According to RPBE//r2SCAN+rVV10, the reaction O-Sn(OMe)3* + H2O → O-Sn(OH)(OMe)2* + MeOH (co-reactant's ligand exchange; following O-H* + Sn(OMe)4 → O-Sn(OMe)3* + MeOH; the grafted Sn is bonded to one O and one OH of the surface) on OH-terminated α-cristobalite SiO2(101) with 4.9 OH nm⁻² as single silanols (A_cell = 1.63 nm²) (remark: r2SCAN+rVV10 missed its lab check on barriers) has an activation barrier (from the adsorbed state) of 0.42 eV, a transition-state energy (relative to the separated reactants) of 0.09 eV, a reverse barrier (from the adsorbed products) of 0.29 eV and an overall barrier (largest rise from any state to a later one, desorption included) of 0.42 eV.

According to HSE06-D3(BJ)//r2SCAN+rVV10, the etch step (*Si)3SiCl + Br(g) → (*Si)2SiBrCl + *Si• (Br• breaking the Si-Si back bond) on Si(111):Cl with one Cl per top Si (1.15 nm² slab cell) (remark: this method missed its lab check on barriers; semilocal DFT tends to lower or remove radicals' barriers) has an activation barrier (from the adsorbed state) of 1.11 eV and a reverse barrier of 0.56 eV.

At the HSE06-D3(BJ)//r2SCAN+rVV10 with a ωB97M-V cluster correction level, the etch step (*Ge)(*GeH)GeF2 + H2O(g) → (*Ge)GeF2(OH) + *GeH2 (H2O breaking the Ge-Ge chain bond; once the site has reacted with 1 HF) on H/Ge(110) at a coverage of one H on every top-layer Ge atom (A_cell = 1.36 nm²) (remark: r2SCAN+rVV10 missed its lab check on barriers) shows an activation barrier (from the adsorbed state) of 1.74 eV, a transition-state energy (relative to the separated reactants) of 1.44 eV and a reverse barrier of 1.10 eV.